Crystal, Symmetry, Theory, Refractive-index anisotropy Δn at 589 nm (when below the direct energy gap), Refractive index at 589 nm (for photon energies below the direct gap)
Bi2O3, "Pccn, #56", "r²SCAN with independent particles and HSE06's gap, at 589 nm", 0.134, 2.26
paraelectric Ti4Bi4SrO15, -, "r²SCAN with independent particles and HSE06's gap, at 589 nm", 0.059, 2.54
TiBi2O5, "Cmc21, #36", "r²SCAN with independent particles and HSE06's gap, at 589 nm", 0.030, 2.29
ZnMgS2, "P-4m2, #115", "r²SCAN with independent particles and HSE06's gap, at 589 nm", 0.015, 2.19
BiYCaSrO6, "P21, #4", "r²SCAN with independent particles and HSE06's gap, at 589 nm", 0.015, 2.03
V2Mg2CuO8, "P21/c, #14", "r²SCAN+U with independent particles and r²SCAN+U's gap, at 589 nm", 0.173, 2.35
Ga8SiO14, "Pmc21, #26", "r²SCAN with independent particles and HSE06's gap, at 589 nm", 0.025, 1.75
orthorhombic ZnGeN2, "Pna21, #33", "r²SCAN with independent particles and HSE06's gap, at 589 nm", 0.020, 2.30
LaCuOTe, P4/nmm, "r²SCAN with independent particles and HSE06's gap, at 589 nm", 0.137, 3.00
CuV2O6, P-1, "r²SCAN+U with independent particles and r²SCAN+U's gap, at 589 nm", 0.361, 2.62
Al2BeSiN4, "Pc, #7", "r²SCAN+rVV10 with independent particles and HSE06's gap, at 589 nm", 0.034, 2.03
CuSr2TeO6, "I4/m, #87", "r²SCAN+U with independent particles and r²SCAN+U's gap, at 589 nm", 0.183, 2.27